Computed values

At the r²SCAN+rVV10 level, the band of the O-H stretch of hydrogen-bonded OH bonded to Si (the higher in wavenumber of 2 such; one mode per cell) at the reacting site before the step In-O-H* + HfCl4 → In-O-HfCl3* + HCl (earlier: InMe3 binds at O-H and loses Me as CH4, then H2O replaces the grafted group's Me with OH, releasing CH4 (twice)) on Q³ α-cristobalite SiO2(101) surface (4.9 SiOH nm⁻²) (1.6 nm² supercell) shows a mean bond distance of the stretching bonds of 0.981 Å, an interatomic force constant along the bond axis, from the Cartesian Hessian of 40.6 eV/Å² and a hydrogen-to-oxygen distance in the hydrogen bond of 1.83 Å.